MACE-MPA-0+D3(BJ) (machine-learned potential) gives rhombohedral Ca2AuO2Cl (R-3m) (+2% equibiaxial strain in (0001)) a ΔE vs. the undeformed cell of 5.954 meV atom⁻¹ and an average in-plane stress (tensile positive) of 2.492 GPa. PBEsol gives trigonal Be3Hg3SeTe5 (P3m1) (under uniaxial strain of +2% in the [0001] direction) a ΔE vs. the undeformed cell of 3.154 meV atom⁻¹ and a uniaxial stress (+ tensile, − compressive) of 1.878 GPa. PET-OMat-S (machine-learned potential) gives Cs2Hg2Te3 (C2/m) (+1.5% shear strain between [100] and [010]) a ΔE vs. the undeformed cell of 0.189 meV atom⁻¹ and a shearing stress of 0.091 GPa. PBEsol gives hexagonal ordered Si0.5Sn0.5 (P63mc) (under biaxial strain of +3% in the (0001) plane, other dimensions fixed) a ΔE vs. the undeformed cell of 20.78 meV atom⁻¹ and an average in-plane stress (tensile positive) of 3.970 GPa. CHGNet 0.3.0 (machine-learned potential) gives Rh3IrAl4 (P4/mmm) (+2% biaxial strain in the (110) plane, other dimensions held) a ΔE vs. the undeformed cell of 11.02 meV atom⁻¹ and an average in-plane stress (tensile positive) of 6.270 GPa. PET-OMat-S (machine-learned potential) gives tetragonal MgLa2Cu3Al4 (P-4m2) (-3.6% equibiaxial strain in (100)) a ΔE vs. the undeformed cell of 20.67 meV atom⁻¹ and an average in-plane stress (tensile positive) of -4.996 GPa. SevenNet-l3i5 (machine-learned potential) predicts that tetragonal PtPd3Ni4 (I4/mmm) (under biaxial strain of +3% in the (001) plane, other dimensions fixed) has a ΔE vs. the undeformed cell of 27.29 meV atom⁻¹ and an average in-plane stress (tensile positive) of 10.14 GPa. Stillinger-Weber (force field) predicts that hexagonal zinc sulphide (under biaxial strain of +3% in the (11-20) plane, other dimensions fixed) has a ΔE vs. the undeformed cell of 16.70 meV atom⁻¹ and an average in-plane stress (tensile positive) of 4.332 GPa.